Computed values

[DFT (PBEsol)] MgAgCu₂ (I4̄m2, No. 119): compression modulus = 107 GPa
[PET-MAD-S 1.6 (machine-learned potential)] Al₇AsSb₆ (R3m, No. 160): compression modulus = 53 GPa
[PET-OMAD-S+D3(BJ) (machine-learned potential)] Zn₅SSe₂Te₂ (R3m, No. 160): compression modulus = 63 GPa
[PET-OMAD-S (machine-learned potential)] Ta₂SiGe (Amm2, No. 38): compression modulus = 184 GPa
[HSE06 hybrid DFT] Cs₂ThPbSeS₃ (Pm, No. 6): compression modulus = 35 GPa
[MACE-MPA-0 (machine-learned potential)] LaGa₂Sb (P4/mmm, No. 123): compression modulus = 55 GPa
[SevenNet-l3i5 (machine-learned potential)] Pb₂Sn₂ZnTe₅ (P3m1, No. 156): compression modulus = 35 GPa
[Stillinger-Weber (force field)] Zn₈SeTe₇ (P4̄m2, No. 115): compression modulus = 58 GPa
[HSE06 hybrid DFT] Hf₃TiZn₄ (Im3̄m, No. 229): compression modulus = 118 GPa
[SevenNet-0 (machine-learned potential)] Cu8Ge (I4/mmm): compression modulus = 133 GPa
[PET-MAD-S 1.6 (machine-learned potential)] B₄NP₂As (Pm, No. 6): compression modulus = 179 GPa
[PET-OMat-S+D3(BJ) (machine-learned potential)] Ga₂TeS (R3m, No. 160): compression modulus = 28 GPa
[DFT (PBEsol)] TiPtPdZn (I-4m2): compression modulus = 198 GPa
[HSE06 hybrid DFT] Mg₂CdNd (Fm3̄m, No. 225): compression modulus = 88 GPa
[PET-MAD-S 1.6 (machine-learned potential)] LaBN₂ (R3̄m, No. 166): compression modulus = 102 GPa
[PET-MAD-S 1.6 (machine-learned potential)] MgCd₂Zn₂Te₅ (I4̄m2, No. 119): compression modulus = 41 GPa
[SevenNet-l3i5 (machine-learned potential)] Sc3RhNi2 (P4/mmm): compression modulus = 122 GPa
[SOGGA] CsCdBiBr₆ (P312, No. 149): compression modulus = 12 GPa
[DFT (PBEsol)] CdCo3O4 (R-3m) (remark: not the ground state): compression modulus = 175 GPa
[PET-OMat-S+D3(BJ) (machine-learned potential)] Rb3LuBr4Cl2 (P-1): compression modulus = 14 GPa
[DFT (PBEsol)] TiNbC₂ (R3m, No. 160): compression modulus = 276 GPa
[HSE06 hybrid DFT] Ti₂ZnGe (P4/mmm, No. 123): compression modulus = 132 GPa
[DFT (PBEsol)] SrLa₂Se₃ (P3̄m1, No. 164): compression modulus = 64 GPa
[PET-OMat-S (machine-learned potential)] FePt₂Pd (P4/mmm, No. 123) (remark: not the ground state): compression modulus = 162 GPa
[EAM (force field)] Au3Ag4 (Immm): compression modulus = 129 GPa
[HSEsol] SrZn₂AlSi (Imm2, No. 44): compression modulus = 68 GPa
[DFT (PBEsol)] Cs₂Li₃AgCl₄I₂ (P1, No. 1): compression modulus = 9 GPa
[rVV10] Ge₂Sb₂S₂Te₃ (R3m, No. 160): compression modulus = 34 GPa
[PET-OMat-S (machine-learned potential)] MgHfAsP (P2/m): compression modulus = 83 GPa
[DFT (PBEsol)] Au₂In₃Sn (P4̄m2, No. 115): compression modulus = 71 GPa
[GFN1-xTB (tight binding)] TiIn₃N₄ (Pm, No. 6): compression modulus = 88 GPa
[DFT (PBEsol)] LaPtGa3 (I4mm): compression modulus = 99 GPa